Pd6In3Tl2Ga (space group Cmmm)
functional: SOGGA11
volume: 18 Å³ per atom

LaRu2As2 (space group #139)
functional: r²SCAN+SOC
density of states within about 0.2 eV of the Fermi level: 0.487 states/eV per atom

BaAgAsO4 (space group #63)
functional: GGA-PBEsol
hole mass (harmonic mean over directions): 1.578 m_e

KNa2PO4 (space group I-42m), on the lattice of KNa2AsO4
functional: HSE
calculated band gap: 5.6 eV

Zr4RuAlC2 (space group #187)
functional: r²SCAN
volume: 16 Å³ per atom

CuAlCOCl4 (space group #2), +0.5% uniaxial strain along [100]
functional: LDA
calculated smallest direct gap: 3.643 eV

LiIrSe2 (space group R-3m), +1.5% biaxial strain in the (11-20) plane
functional: LDA
volume: 18 Å³ per atom

Pr2Fe3CuB4 (space group #21)
functional: GGA-PBEsol
net magnetic moment: 0.4 μB per atom